Simulation summary

r2SCAN+SOC predicts that cubic Ca6SnSiNF (No. 216) has a ΔHf of -1.34 eV atom⁻¹.

PET-OMat-S (machine-learned potential) predicts that rhombohedral Ni5CuGe2 (No. 166) (remark: without LO-TO splitting) has an ω_max(Γ) of 246 1/cm.

r²SCAN gives hexagonal Y3MnAl3Ga2 (No. 189) a density of electronic states g(E) within roughly 0.2 eV on either side of the Fermi level of 0.397 states/eV per atom, a spin polarization near EF of -51.94 % and a largest local spin magnetic moment μ_spin of 3.370 μB.

r²SCAN predicts that tetragonal Ti4VGe3 (No. 140) (+2.4% uniaxial strain along [110], other dimensions held) has a density of electronic states g(E) within roughly 0.4 eV on either side of the Fermi level of 0.804 states/eV per atom, a strain energy per atom of 8.059 meV/atom and a σ_uniaxial (tensile > 0) of 7.088 GPa.

r²SCAN predicts that tetragonal Sb2InSn (No. 123) (-2% biaxial strain in the (001) plane) has a mean in-plane normal stress in the tension-positive convention of -3.407 GPa.

r²SCAN gives tetragonal ZrNiCuSi2 (No. 119) a B0 of 171 GPa.

GGA-PBEsol gives AlGaIn6N6P2 (Cm) an atomic volume of 16.2 Å^3/atom.

GW (G0W0 from PBEsol) predicts that monoclinic BaTa2Se2S4 (No. 8) (at 1 GPa) has a calculated lowest direct band-gap energy E_dir of 2.011 eV.